DFT results

RPBE//r2SCAN+rVV10 gives the reaction Ge2H6(g) → GeH3* + GeH3* (dissociative adsorption; GeH3 goes to the Si atom and GeH3 to the Ge atom) at the two atoms of one dimer (bare Si and bare Ge) on otherwise H-terminated Si0.5Ge0.5(001)-(2×1), coherently strained to Si (−2.0% strain) (surface cell area 2.36 nm²) (remark: not checked against measurements; one random arrangement of the alloy) a ΔE_ads before reaction (negative if bound) of 0.20 eV and an energy of reaction from isolated reactants to product, at the best site identified of -1.41 eV.

rev-vdW-DF2//r2SCAN+rVV10 predicts that the reaction O-H* + BCl3 → O-BCl2* + HCl (first ligand exchange) on amorphous SiO2 with 4.1×10¹⁴ OH/cm² (surface cell area 1.45 nm²) (remark: not checked against measurements; one patch of a glass that a learned potential made) has a ΔE_ads before reaction (negative if bound) of -0.71 eV, a reaction energy from separated reactants to separated products of -0.42 eV, a ΔE_rxn from the separated reactants to the separated products, at the most favourable site found of -0.63 eV, a reaction energy from separated reactants to adsorbed products, before desorption of -0.74 eV and a desorption energy of the volatile product of 0.32 eV.

RPBE//r2SCAN+rVV10 predicts that the reaction Si2H6(g) + Cl* → SiH3* + SiH3Cl(g) (exchange with a surface group; the two bonds swap partners) at a surface Si atom that is rebonded to a step on Cl-terminated Si(001)-(2×1) with rebonded SB steps (surface cell area 4.73 nm²) (remark: not checked against measurements) has a ΔE_ads before reaction (negative if bound) of 0.28 eV.

r2SCAN+rVV10 predicts that the reaction PH3(g) → PH2* + H* (dissociative adsorption; PH2 goes to the Ga atom and H to the As atom) at a threefold atom at the trench's edge and the dimer atom that it bears (bare Ga and bare As) on clean GaAs(001)-β2(2×4) (2.55 nm² cell) (remark: not checked against measurements) has a ΔE_ads before reaction (negative if bound) of -0.83 eV and a ΔE_rxn from the separated reactants to the product of -0.77 eV.